DFT results

PBEsol+DMFT gives ZnAgRhH6 in F-43m, No. 216 a long-time d-shell moment in the paramagnet (maximum over sites) of 0.048 μB and a largest instantaneous d-shell magnetic moment of 1.093 μB.
PBEsol+DMFT gives Cd2MnS3 in P63mc (+3% biaxial strain in the (11-20) plane) (remark: not the ground state) a long-time d-shell moment in the paramagnet (maximum over sites) of 4.829 μB and a largest instantaneous d-shell magnetic moment of 4.847 μB.
PBEsol+DMFT gives Ta2Nb3CN4 in P3m1 a long-time d-shell moment in the paramagnet (maximum over sites) of 0.083 μB, a largest instantaneous d-shell magnetic moment of 1.626 μB and a ratio of the quasiparticle effective mass to the band mass of 1.067.
PBEsol+DMFT gives TiVAlN in P-6m2, No. 187 a long-time d-shell moment in the paramagnet (maximum over sites) of 0.316 μB, a largest instantaneous d-shell magnetic moment of 1.856 μB and a ratio of the quasiparticle effective mass to the band mass of 1.322.
PBEsol+DMFT gives HfV3N2 in Amm2, No. 38 a long-time d-shell moment in the paramagnet (maximum over sites) of 0.325 μB, a largest instantaneous d-shell magnetic moment of 1.859 μB and a ratio of the quasiparticle effective mass to the band mass of 1.376.
PBEsol+DMFT gives Mn2GaB6 in R-3m, No. 166 (in the unit cell of Al2GaB6) a long-time d-shell moment in the paramagnet (maximum over sites) of 2.772 μB and a largest instantaneous d-shell magnetic moment of 3.177 μB.
PBEsol+DMFT predicts that TiSiO4 in I-4 (+3% biaxial strain in the (001) plane) has a long-time d-shell moment in the paramagnet (maximum over sites) of 0.000 μB and a largest instantaneous d-shell magnetic moment of 1.198 μB.
PBEsol+DMFT predicts that PtNi2Si in I4/mcm, No. 140 has a long-time d-shell moment in the paramagnet (maximum over sites) of 0.054 μB, a largest instantaneous d-shell magnetic moment of 0.995 μB and a ratio of the quasiparticle effective mass to the band mass of 1.321.
PBEsol+DMFT predicts that Cr2CP2 in R-3m, No. 166 has a long-time d-shell moment in the paramagnet (maximum over sites) of 0.442 μB, a largest instantaneous d-shell magnetic moment of 1.960 μB and a ratio of the quasiparticle effective mass to the band mass of 1.386.
PBEsol+DMFT gives ZrRuIrIn in I-4m2, No. 119 a long-time d-shell moment in the paramagnet (maximum over sites) of 0.025 μB, a largest instantaneous d-shell magnetic moment of 1.440 μB and a ratio of the quasiparticle effective mass to the band mass of 1.104.
PBEsol+DMFT gives Hf2Mn3Fe in R-3m, No. 166 (uniaxially strained by +1% along [0001]) a long-time d-shell moment in the paramagnet (maximum over sites) of 0.781 μB, a largest instantaneous d-shell magnetic moment of 2.161 μB and a ratio of the quasiparticle effective mass to the band mass of 1.804.
PBEsol+DMFT gives Ag2MnSnSe4 in I-42m, No. 121 (in the unit cell of Ag2CdSnSe4) a long-time d-shell moment in the paramagnet (maximum over sites) of 4.575 μB and a largest instantaneous d-shell magnetic moment of 4.614 μB.
PBEsol+DMFT gives ZrNb2N3 in R32 a long-time d-shell moment in the paramagnet (maximum over sites) of 0.130 μB, a largest instantaneous d-shell magnetic moment of 1.579 μB and a ratio of the quasiparticle effective mass to the band mass of 1.063.
PBEsol+DMFT gives dicobalt silicide (Co2Si) in Fm-3m, No. 225 ((001) plane strained biaxially by +2%, remaining dimensions unchanged) a long-time d-shell moment in the paramagnet (maximum over sites) of 0.300 μB, a largest instantaneous d-shell magnetic moment of 1.408 μB and a ratio of the quasiparticle effective mass to the band mass of 1.588.
PBEsol+DMFT gives gupeiite (triiron silicide) (uniaxially strained by -1.6% along [001]) a long-time d-shell moment in the paramagnet (maximum over sites) of 2.343 μB and a largest instantaneous d-shell magnetic moment of 2.608 μB.
PBEsol+DMFT predicts that ZrRhP in F-43m, No. 216 has a long-time d-shell moment in the paramagnet (maximum over sites) of 0.049 μB and a largest instantaneous d-shell magnetic moment of 1.197 μB.
PBEsol+DMFT predicts that Ta2ZrMoC4 in Pmmm, No. 47 has a long-time d-shell moment in the paramagnet (maximum over sites) of 0.177 μB, a largest instantaneous d-shell magnetic moment of 1.744 μB and a ratio of the quasiparticle effective mass to the band mass of 1.062.
PBEsol+DMFT predicts that HfPdCuGe2 in I-4m2 has a long-time d-shell moment in the paramagnet (maximum over sites) of 0.000 μB, a largest instantaneous d-shell magnetic moment of 0.723 μB and a ratio of the quasiparticle effective mass to the band mass of 1.004.
PBEsol+DMFT gives TiSiC2 in R3m, No. 160 (uniaxially strained by -0.5% along [0001]) a long-time d-shell moment in the paramagnet (maximum over sites) of 0.026 μB and a largest instantaneous d-shell magnetic moment of 1.463 μB.
PBEsol+DMFT predicts that MoPt2 in I4/mmm, No. 139 has a long-time d-shell moment in the paramagnet (maximum over sites) of 0.346 μB, a largest instantaneous d-shell magnetic moment of 1.825 μB and a ratio of the quasiparticle effective mass to the band mass of 1.284.
PBEsol+DMFT gives Ca5VO6 in C2/m, No. 12 (uniaxially strained by -1% along [010]) (remark: not the ground state) a long-time d-shell moment in the paramagnet (maximum over sites) of 2.935 μB and a largest instantaneous d-shell magnetic moment of 3.004 μB.
PBEsol+DMFT gives Fe4AsP in Imma, No. 74 (remark: not the ground state) a long-time d-shell moment in the paramagnet (maximum over sites) of 1.963 μB, a largest instantaneous d-shell magnetic moment of 2.433 μB and a ratio of the quasiparticle effective mass to the band mass of 3.279.
PBEsol+DMFT gives delafossite PdCoO2 in R-3m (+0.75% uniaxial strain along [1-100]) a long-time d-shell moment in the paramagnet (maximum over sites) of 0.089 μB, a largest instantaneous d-shell magnetic moment of 1.032 μB and a ratio of the quasiparticle effective mass to the band mass of 1.237.
PBEsol+DMFT gives CrFe2ScN in P4/mmm a long-time d-shell moment in the paramagnet (maximum over sites) of 1.774 μB and a largest instantaneous d-shell magnetic moment of 2.576 μB.